Crystal  Symmetry  Functional  Median energy of optical transitions [eV]
silver aluminum selenide (AgAlSe₂)  P4̄m2  DFT (PBEsol)  4.829